DFT results

We ran HSE06 on interstitial oxygen (O_i) in α-Al2O3 (space group R-3c) (charge -1, spin 1/2, about C2 symmetry, nucleus: Al with 6 O at 1.86 to 1.99 Å, 2.78 Å from the atom with the most spin, mean of 2 alike) (remark: this charge is never the stable one; the isotropic part lacks core polarization) and found that its isotropic component of the aluminum-27 hyperfine interaction is -0.59 MHz and its axial hyperfine coupling constant b of ²⁷Al with A∥ = a + 2b is 0.54 MHz.

When interstitial H next to interstitial N in wurtzite AlN (space group P63mc) (charge +1, spin 1/2, about C1 symmetry, nucleus: Al with 4 N at 1.85 to 1.87 Å, 1.85 Å from the atom with the most spin) is calculated with HSE06 (remark: the isotropic part lacks core polarization), the isotropic component of the aluminum-27 hyperfine interaction is -23.5 MHz and the axial hyperfine coupling constant b of ²⁷Al with A∥ = a + 2b is 0.54 MHz.